Relaxed structures from a DFT study of SiH3OC(CH3)(CHC(CH3)(O)) adsorbed on Ir(100)

They can include metastable forms and reference structures, such as a clean host or a free molecule. Learned potentials proposed many of the starting structures, and made any amorphous part.

A slab (C5H10Ir80O2Si), relaxed in rev-vdW-DF2 with the first 48 atoms held:
98
Lattice="10.9144 0 0 0 10.9144 0 0 0 25" pbc="T T F"
Ir 0 0 6
Ir 2.729 0 6
Ir 5.457 0 6
Ir 8.186 0 6
Ir 0 2.729 6
Ir 2.729 2.729 6
Ir 5.457 2.729 6
Ir 8.186 2.729 6
Ir 0 5.457 6
Ir 2.729 5.457 6
Ir 5.457 5.457 6
Ir 8.186 5.457 6
Ir 0 8.186 6
Ir 2.729 8.186 6
Ir 5.457 8.186 6
Ir 8.186 8.186 6
Ir 1.364 1.364 7.929
Ir 4.093 1.364 7.929
Ir 6.822 1.364 7.929
Ir 9.55 1.364 7.929
Ir 1.364 4.093 7.929
Ir 4.093 4.093 7.929
Ir 6.822 4.093 7.929
Ir 9.55 4.093 7.929
Ir 1.364 6.822 7.929
Ir 4.093 6.822 7.929
Ir 6.822 6.822 7.929
Ir 9.55 6.822 7.929
Ir 1.364 9.55 7.929
Ir 4.093 9.55 7.929
Ir 6.822 9.55 7.929
Ir 9.55 9.55 7.929
Ir 0 0 9.859
Ir 2.729 0 9.859
Ir 5.457 0 9.859
Ir 8.186 0 9.859
Ir 0 2.729 9.859
Ir 2.729 2.729 9.859
Ir 5.457 2.729 9.859
Ir 8.186 2.729 9.859
Ir 0 5.457 9.859
Ir 2.729 5.457 9.859
Ir 5.457 5.457 9.859
Ir 8.186 5.457 9.859
Ir 0 8.186 9.859
Ir 2.729 8.186 9.859
Ir 5.457 8.186 9.859
Ir 8.186 8.186 9.859
Ir 1.367 1.363 11.811
Ir 4.096 1.358 11.802
Ir 6.826 1.364 11.827
Ir 9.541 1.362 11.835
Ir 1.364 4.094 11.82
Ir 4.095 4.092 11.803
Ir 6.828 4.079 11.819
Ir 9.542 4.092 11.83
Ir 1.347 6.799 11.846
Ir 4.087 6.828 11.806
Ir 6.826 6.828 11.803
Ir 9.574 6.802 11.846
Ir 1.371 9.538 11.804
Ir 4.099 9.543 11.806
Ir 6.84 9.574 11.835
Ir 9.549 9.551 11.818
Ir 2.736 0 13.631
Ir 2.736 2.725 13.628
Ir 5.427 2.728 13.627
Ir 2.764 5.454 13.635
Ir 5.449 5.46 13.629
Ir 8.14 5.489 13.626
Ir 0.006 8.211 13.649
Ir 2.735 8.188 13.636
Ir 5.458 8.182 13.637
Ir 8.186 8.177 13.637
Ir 0.036 10.9 13.621
Ir 5.436 10.911 13.635
Ir 10.91 2.712 13.663
Ir 0.01 5.458 13.739
Ir 8.173 10.867 13.696
Ir 8.133 2.777 13.8
O 10.836 4.752 15.617
C 9.024 3.25 15.732
C 10.521 3.397 15.653
O 8.728 0.775 15.817
C 8.167 2.09 15.83
H 8.554 4.164 16.123
H 6.165 1.437 16.315
H 1.496 2.856 16.537
H 6.459 3.178 16.564
H 0.245 1.59 16.673
C 6.906 2.179 16.652
C 0.425 2.672 16.708
H 9.752 9.569 16.712
Si 8.71 10.552 17.092
H 7.361 9.942 17.216
H 7.134 1.999 17.72
H 0.155 3.057 17.707
H 9.07 0.382 18.334

A slab (C5H10Ir80O2Si), relaxed in rev-vdW-DF2 with the first 48 atoms held:
98
Lattice="10.9144 0 0 0 10.9144 0 0 0 25" pbc="T T F"
Ir 0 0 6
Ir 2.729 0 6
Ir 5.457 0 6
Ir 8.186 0 6
Ir 0 2.729 6
Ir 2.729 2.729 6
Ir 5.457 2.729 6
Ir 8.186 2.729 6
Ir 0 5.457 6
Ir 2.729 5.457 6
Ir 5.457 5.457 6
Ir 8.186 5.457 6
Ir 0 8.186 6
Ir 2.729 8.186 6
Ir 5.457 8.186 6
Ir 8.186 8.186 6
Ir 1.364 1.364 7.929
Ir 4.093 1.364 7.929
Ir 6.822 1.364 7.929
Ir 9.55 1.364 7.929
Ir 1.364 4.093 7.929
Ir 4.093 4.093 7.929
Ir 6.822 4.093 7.929
Ir 9.55 4.093 7.929
Ir 1.364 6.822 7.929
Ir 4.093 6.822 7.929
Ir 6.822 6.822 7.929
Ir 9.55 6.822 7.929
Ir 1.364 9.55 7.929
Ir 4.093 9.55 7.929
Ir 6.822 9.55 7.929
Ir 9.55 9.55 7.929
Ir 0 0 9.859
Ir 2.729 0 9.859
Ir 5.457 0 9.859
Ir 8.186 0 9.859
Ir 0 2.729 9.859
Ir 2.729 2.729 9.859
Ir 5.457 2.729 9.859
Ir 8.186 2.729 9.859
Ir 0 5.457 9.859
Ir 2.729 5.457 9.859
Ir 5.457 5.457 9.859
Ir 8.186 5.457 9.859
Ir 0 8.186 9.859
Ir 2.729 8.186 9.859
Ir 5.457 8.186 9.859
Ir 8.186 8.186 9.859
Ir 1.358 1.366 11.821
Ir 4.095 1.362 11.811
Ir 6.834 1.353 11.838
Ir 9.541 1.363 11.831
Ir 1.36 4.088 11.82
Ir 4.098 4.096 11.81
Ir 6.839 4.071 11.841
Ir 9.553 4.099 11.818
Ir 1.369 6.825 11.81
Ir 4.089 6.817 11.816
Ir 6.811 6.81 11.805
Ir 9.553 6.826 11.808
Ir 4.083 9.549 11.816
Ir 6.813 9.543 11.809
Ir 1.357 9.563 11.83
Ir 9.553 9.558 11.836
Ir 2.725 0.001 13.645
Ir 2.754 2.732 13.633
Ir 5.447 2.723 13.643
Ir 0.008 5.481 13.63
Ir 2.731 5.462 13.637
Ir 5.456 5.456 13.641
Ir 8.19 5.464 13.636
Ir 2.723 8.188 13.638
Ir 5.452 8.18 13.633
Ir 8.174 8.151 13.617
Ir 10.913 8.187 13.642
Ir 5.431 10.905 13.634
Ir 10.868 0.052 13.737
Ir 8.156 2.738 13.705
Ir 0.093 2.766 13.678
Ir 8.137 10.863 13.71
O 9.708 2.345 15.232
C 10.001 0.968 15.548
C 8.667 0.322 15.783
H 7.883 1.02 16.109
C 8.487 9.926 16.304
H 8.652 6.677 16.449
H 0.957 1.564 16.451
O 9.548 9.158 16.496
H 6.919 8.47 16.593
H 6.367 10.161 16.564
C 0.087 0.939 16.694
H 0.15 7.173 16.778
C 7.179 9.498 16.888
H 0.433 10.83 16.884
Si 9.668 7.557 17.087
H 10.521 1.332 17.609
H 7.263 9.531 17.99
H 9.432 7.663 18.557
